Relaxed structures from a DFT study of HCl adsorbed on Si-terminated Mo3Si(110) precovered with 11.8 N per nm²

They can include metastable forms and reference structures, such as a clean host or a free molecule. Learned potentials proposed many of the starting structures, and made any amorphous part.

A slab (ClHMo48N16Si24), relaxed in rev-vdW-DF2 with the first 32 atoms held:
90
Lattice="11.9807 0 0 -3.9936 11.2955 0 0 0 22.5" pbc="T T F"
Si 5.99 0 6
Si 9.984 1.412 6
Si 1.997 2.824 6
Si 5.99 4.236 6
Si -1.997 5.648 6
Si 1.997 7.06 6
Si 5.99 8.472 6
Si -1.997 9.884 6
Mo 0.499 0.706 6.865
Mo 3.494 0.706 6.865
Mo -0.499 3.53 6.865
Mo 8.486 3.53 6.865
Mo 4.493 6.354 6.865
Mo 7.488 6.354 6.865
Mo 0.499 9.178 6.865
Mo 3.494 9.178 6.865
Mo 7.987 0.706 7.729
Mo 5.99 2.118 7.729
Mo 3.994 3.53 7.729
Mo 1.997 4.942 7.729
Mo 0 6.354 7.729
Mo -1.997 7.766 7.729
Mo 7.987 9.178 7.729
Mo 5.99 10.589 7.729
Mo 1.498 2.118 8.594
Mo 10.483 2.118 8.594
Mo 6.489 4.942 8.594
Mo 9.485 4.942 8.594
Mo 2.496 7.766 8.594
Mo 5.491 7.766 8.594
Mo -1.498 10.589 8.594
Mo 1.498 10.589 8.594
Si 3.986 1.459 9.426
Si 7.964 2.765 9.389
Si 3.912 5.642 9.44
Si 7.984 7.065 9.444
Si 4.048 9.897 9.383
Si 7.958 11.248 9.426
Si 0.007 4.309 9.53
Si 0.003 8.451 9.514
Mo 6.55 0.746 10.325
Mo 5.465 3.468 10.333
Mo 9.478 0.597 10.382
Mo -1.484 6.403 10.366
Mo -2.489 9.088 10.373
Mo 2.529 3.602 10.516
Mo 1.452 6.32 10.538
Mo 6.631 9.148 10.614
Mo 1.96 0.711 10.976
Mo -0.09 2.18 11.03
Mo 7.927 4.866 11.026
Mo 5.95 6.254 11.039
Mo 4.067 7.852 11.003
Mo 2.053 9.233 11.025
Mo 9.772 3.412 11.073
Mo 0.045 10.729 11.05
N 8.261 9.169 12.006
Mo 4.447 2.168 12.1
Mo 3.699 5.242 12.073
Mo 4.402 10.529 12.146
Mo 7.378 2.147 12.17
Mo 8.51 7.236 12.253
Mo 7.636 11.009 12.304
Mo -0.196 4.855 12.408
N -1.541 6.537 12.393
N 5.3 8.759 12.434
Mo -0.349 8.207 12.486
N 0.949 6.5 12.593
N 2.911 3.458 12.845
Si 1.649 2.299 12.905
Si 2.413 7.396 12.965
Si 6.469 4.552 13.115
Si 1.903 10.718 13.068
N 4.388 0.248 13.19
N 1.552 0.555 13.246
Si 10.591 1.871 13.235
N 9.178 2.811 13.24
N 0.039 2.935 13.228
N 8.087 5.321 13.194
N 5.403 5.924 13.199
N 1.578 8.964 13.18
Si 6.212 7.53 13.329
Si -1.145 10.729 13.286
N 7.366 0.241 13.424
N 5.995 2.953 13.458
Si 9.593 4.504 13.547
N 10.632 0.246 13.753
N -1.191 9.13 13.838
H 7.984 7.39 15.233
Cl 8.796 6.93 16.159

A slab (ClHMo48N16Si24), relaxed in rev-vdW-DF2 with the first 32 atoms held:
90
Lattice="11.9807 0 0 -3.9936 11.2955 0 0 0 22.5" pbc="T T F"
Si 5.99 0 6
Si 9.984 1.412 6
Si 1.997 2.824 6
Si 5.99 4.236 6
Si -1.997 5.648 6
Si 1.997 7.06 6
Si 5.99 8.472 6
Si -1.997 9.884 6
Mo 0.499 0.706 6.865
Mo 3.494 0.706 6.865
Mo -0.499 3.53 6.865
Mo 8.486 3.53 6.865
Mo 4.493 6.354 6.865
Mo 7.488 6.354 6.865
Mo 0.499 9.178 6.865
Mo 3.494 9.178 6.865
Mo 7.987 0.706 7.729
Mo 5.99 2.118 7.729
Mo 3.994 3.53 7.729
Mo 1.997 4.942 7.729
Mo 0 6.354 7.729
Mo -1.997 7.766 7.729
Mo 7.987 9.178 7.729
Mo 5.99 10.589 7.729
Mo 1.498 2.118 8.594
Mo 10.483 2.118 8.594
Mo 6.489 4.942 8.594
Mo 9.485 4.942 8.594
Mo 2.496 7.766 8.594
Mo 5.491 7.766 8.594
Mo -1.498 10.589 8.594
Mo 1.498 10.589 8.594
Si 3.993 1.457 9.409
Si 7.99 2.774 9.415
Si -0.007 4.291 9.449
Si 7.986 7.077 9.45
Si 4.051 9.888 9.396
Si 7.96 11.259 9.437
Si 3.922 5.619 9.453
Si -0.03 8.475 9.488
Mo 6.577 0.739 10.294
Mo 9.507 0.601 10.428
Mo 5.489 3.469 10.35
Mo 1.43 6.293 10.389
Mo -1.446 6.41 10.385
Mo -2.533 9.103 10.397
Mo 2.549 3.607 10.512
Mo 6.556 9.155 10.623
Mo 1.984 0.721 10.986
Mo -0.04 2.233 11.039
Mo 7.936 4.901 11.018
Mo 5.914 6.266 11.005
Mo 3.965 7.81 11.039
Mo 2.001 9.235 11.016
Mo 9.84 3.448 11.088
Mo 0.068 10.748 11.058
N 8.183 9.229 12.015
Mo 4.513 2.109 12.071
Mo 7.474 2.114 12.089
Mo 4.3 10.509 12.108
Mo 8.462 7.288 12.248
Mo 3.408 5.302 12.367
N -1.523 6.594 12.43
Mo 7.628 11.082 12.373
Mo -0.455 8.296 12.463
N 5.204 8.768 12.461
Mo -0.041 5.185 12.592
N 3.017 3.304 12.786
Si 1.939 7.272 12.784
Si 1.644 2.317 12.96
Si 6.437 4.557 12.998
N 5.308 5.908 13.138
N 4.449 0.204 13.177
N 1.58 0.581 13.246
N 9.247 2.882 13.228
N 8.053 5.36 13.184
N 1.546 8.938 13.175
N 7.248 0.223 13.318
Si 10.706 2.008 13.285
N 0.134 3.09 13.286
Si 6.148 7.529 13.302
Si -1.116 10.766 13.311
N 6.028 2.966 13.534
Si 9.605 4.595 13.493
N 1.813 5.671 13.52
Si 1.836 10.607 13.772
N 10.761 0.4 13.858
N -1.226 9.175 13.884
H 6.075 2.634 14.502
Cl 1.776 10.509 15.836

A slab (ClHMo48N16Si24), relaxed in rev-vdW-DF2 with the first 32 atoms held:
90
Lattice="11.9807 0 0 -3.9936 11.2955 0 0 0 22.5" pbc="T T F"
Si 5.99 0 6
Si 9.984 1.412 6
Si 1.997 2.824 6
Si 5.99 4.236 6
Si -1.997 5.648 6
Si 1.997 7.06 6
Si 5.99 8.472 6
Si -1.997 9.884 6
Mo 0.499 0.706 6.865
Mo 3.494 0.706 6.865
Mo -0.499 3.53 6.865
Mo 8.486 3.53 6.865
Mo 4.493 6.354 6.865
Mo 7.488 6.354 6.865
Mo 0.499 9.178 6.865
Mo 3.494 9.178 6.865
Mo 7.987 0.706 7.729
Mo 5.99 2.118 7.729
Mo 3.994 3.53 7.729
Mo 1.997 4.942 7.729
Mo 0 6.354 7.729
Mo -1.997 7.766 7.729
Mo 7.987 9.178 7.729
Mo 5.99 10.589 7.729
Mo 1.498 2.118 8.594
Mo 10.483 2.118 8.594
Mo 6.489 4.942 8.594
Mo 9.485 4.942 8.594
Mo 2.496 7.766 8.594
Mo 5.491 7.766 8.594
Mo -1.498 10.589 8.594
Mo 1.498 10.589 8.594
Si 4.001 1.457 9.396
Si 7.993 2.772 9.406
Si -0.021 4.28 9.44
Si 4.054 9.886 9.409
Si 7.962 11.271 9.444
Si 3.918 5.613 9.456
Si 7.988 7.076 9.45
Si -0.029 8.477 9.493
Mo 6.577 0.739 10.304
Mo 5.498 3.467 10.35
Mo 9.517 0.604 10.429
Mo 1.423 6.28 10.372
Mo -1.45 6.42 10.384
Mo -2.535 9.117 10.398
Mo 2.537 3.583 10.47
Mo 6.563 9.14 10.624
Mo 1.961 0.79 11
Mo 7.944 4.886 11.017
Mo 5.919 6.256 11.002
Mo 3.972 7.793 11.046
Mo 2 9.214 11.033
Mo -0.002 2.271 11.097
Mo 9.852 3.428 11.093
Mo 0.026 10.769 11.055
N 8.184 9.232 12.019
Mo 4.5 2.145 12.07
Mo 7.482 2.091 12.105
Mo 4.333 10.506 12.117
Mo 8.45 7.285 12.247
Mo 3.408 5.224 12.343
N -1.524 6.594 12.425
Mo 7.614 11.088 12.356
Mo -0.472 8.3 12.479
N 5.203 8.748 12.47
Mo -0.038 5.17 12.581
N 2.876 3.211 12.656
Si 1.944 7.23 12.77
Si 6.439 4.54 12.99
N 5.301 5.883 13.124
Si 1.868 10.641 13.093
N 4.395 0.253 13.231
N 1.562 0.641 13.162
N 9.244 2.877 13.235
N 8.054 5.355 13.181
N 1.49 8.873 13.236
Si 10.697 1.999 13.302
N 0.14 3.051 13.259
Si 6.139 7.506 13.306
Si -1.16 10.786 13.303
N 7.32 0.224 13.422
N 6.011 2.956 13.534
Si 9.61 4.592 13.482
N 1.813 5.62 13.501
Si 1.691 2.366 13.609
N 10.746 0.382 13.854
N -1.286 9.192 13.868
H 6.044 2.611 14.499
Cl 2.218 2.455 15.599

A slab (ClHMo48N16Si24), relaxed in rev-vdW-DF2 with the first 32 atoms held:
90
Lattice="11.9807 0 0 -3.9936 11.2955 0 0 0 22.5" pbc="T T F"
Si 5.99 0 6
Si 9.984 1.412 6
Si 1.997 2.824 6
Si 5.99 4.236 6
Si -1.997 5.648 6
Si 1.997 7.06 6
Si 5.99 8.472 6
Si -1.997 9.884 6
Mo 0.499 0.706 6.865
Mo 3.494 0.706 6.865
Mo -0.499 3.53 6.865
Mo 8.486 3.53 6.865
Mo 4.493 6.354 6.865
Mo 7.488 6.354 6.865
Mo 0.499 9.178 6.865
Mo 3.494 9.178 6.865
Mo 7.987 0.706 7.729
Mo 5.99 2.118 7.729
Mo 3.994 3.53 7.729
Mo 1.997 4.942 7.729
Mo 0 6.354 7.729
Mo -1.997 7.766 7.729
Mo 7.987 9.178 7.729
Mo 5.99 10.589 7.729
Mo 1.498 2.118 8.594
Mo 10.483 2.118 8.594
Mo 6.489 4.942 8.594
Mo 9.485 4.942 8.594
Mo 2.496 7.766 8.594
Mo 5.491 7.766 8.594
Mo -1.498 10.589 8.594
Mo 1.498 10.589 8.594
Si 4.007 1.454 9.409
Si 7.994 2.772 9.406
Si -0.028 4.281 9.445
Si 4.053 9.893 9.406
Si 7.962 11.27 9.447
Si 3.92 5.62 9.451
Si 7.98 7.072 9.451
Si -0.027 8.482 9.496
Mo 6.581 0.75 10.32
Mo 5.489 3.471 10.331
Mo 9.517 0.605 10.421
Mo 1.412 6.283 10.399
Mo -1.465 6.432 10.361
Mo -2.538 9.123 10.393
Mo 2.532 3.576 10.451
Mo 6.568 9.135 10.63
Mo 1.966 0.774 11.013
Mo 7.945 4.888 11.016
Mo 5.916 6.234 11.02
Mo 3.975 7.795 11.038
Mo 2.005 9.201 11.03
Mo -0.006 2.253 11.081
Mo 9.86 3.449 11.092
Mo 0.04 10.773 11.063
N 8.192 9.22 12.023
Mo 4.534 2.173 12.11
Mo 7.479 2.152 12.126
Mo 4.338 10.491 12.127
Mo 3.477 5.154 12.2
Mo 8.465 7.276 12.252
N -1.508 6.57 12.394
Mo 7.618 11.077 12.355
Mo -0.03 5.119 12.472
Mo -0.456 8.268 12.461
N 5.217 8.732 12.456
N 2.891 3.19 12.68
Si 2.002 7.201 12.773
Si 6.466 4.539 13.049
N 5.32 5.878 13.146
Si 1.877 10.604 13.126
N 4.411 0.227 13.23
N 1.575 0.616 13.176
N 9.26 2.894 13.22
N 0.149 3.032 13.22
N 8.088 5.353 13.179
N 1.494 8.84 13.22
Si 10.694 1.991 13.284
Si 6.15 7.494 13.313
Si -1.144 10.761 13.307
N 6.051 2.919 13.425
N 7.35 0.135 13.456
Si 9.651 4.604 13.528
Si 1.688 2.339 13.603
N 1.87 5.697 13.652
N -1.276 9.161 13.85
N 10.757 0.381 13.852
H 2.007 5.509 14.651
Cl 2.152 2.499 15.607

A slab (Mo48N16Si24), relaxed in rev-vdW-DF2 with the first 32 atoms held:
88
Lattice="11.9807 0 0 -3.9936 11.2955 0 0 0 22.5" pbc="T T F"
Si 5.99 0 6
Si 9.984 1.412 6
Si 1.997 2.824 6
Si 5.99 4.236 6
Si -1.997 5.648 6
Si 1.997 7.06 6
Si 5.99 8.472 6
Si -1.997 9.884 6
Mo 0.499 0.706 6.865
Mo 3.494 0.706 6.865
Mo -0.499 3.53 6.865
Mo 8.486 3.53 6.865
Mo 4.493 6.354 6.865
Mo 7.488 6.354 6.865
Mo 0.499 9.178 6.865
Mo 3.494 9.178 6.865
Mo 7.987 0.706 7.729
Mo 5.99 2.118 7.729
Mo 3.994 3.53 7.729
Mo 1.997 4.942 7.729
Mo 0 6.354 7.729
Mo -1.997 7.766 7.729
Mo 7.987 9.178 7.729
Mo 5.99 10.589 7.729
Mo 1.498 2.118 8.594
Mo 10.483 2.118 8.594
Mo 6.489 4.942 8.594
Mo 9.485 4.942 8.594
Mo 2.496 7.766 8.594
Mo 5.491 7.766 8.594
Mo -1.498 10.589 8.594
Mo 1.498 10.589 8.594
Si 3.985 1.459 9.427
Si 7.964 2.766 9.39
Si 3.912 5.642 9.44
Si 7.984 7.065 9.444
Si 4.048 9.897 9.382
Si 7.958 11.247 9.426
Si 0.007 4.309 9.529
Si 0.004 8.451 9.512
Mo 6.549 0.746 10.325
Mo 5.464 3.468 10.333
Mo 9.477 0.597 10.381
Mo -1.484 6.404 10.365
Mo -2.488 9.087 10.375
Mo 2.529 3.601 10.516
Mo 1.451 6.32 10.538
Mo 6.632 9.147 10.615
Mo 1.96 0.71 10.976
Mo -0.09 2.18 11.028
Mo 7.927 4.869 11.03
Mo 5.951 6.253 11.037
Mo 4.067 7.853 11.004
Mo 2.052 9.233 11.025
Mo 9.771 3.414 11.073
Mo 0.044 10.727 11.051
N 8.263 9.171 12.006
Mo 4.446 2.169 12.1
Mo 3.7 5.243 12.072
Mo 4.402 10.532 12.145
Mo 7.376 2.151 12.169
Mo 8.51 7.239 12.263
Mo 7.635 11.009 12.303
Mo -0.193 4.857 12.403
N -1.54 6.537 12.391
N 5.296 8.763 12.434
Mo -0.349 8.208 12.484
N 0.95 6.503 12.592
N 2.91 3.46 12.844
Si 1.649 2.298 12.902
Si 2.414 7.398 12.965
Si 6.47 4.555 13.115
Si 1.903 10.72 13.066
N 4.386 0.248 13.191
N 1.552 0.554 13.246
Si 10.591 1.87 13.23
N 9.177 2.809 13.237
N 0.039 2.936 13.224
N 8.089 5.325 13.213
N 5.403 5.927 13.197
N 1.578 8.965 13.18
Si 6.216 7.533 13.325
Si -1.146 10.727 13.284
N 7.365 0.244 13.424
N 5.993 2.956 13.46
Si 9.595 4.501 13.546
N 10.632 0.248 13.752
N -1.193 9.128 13.841
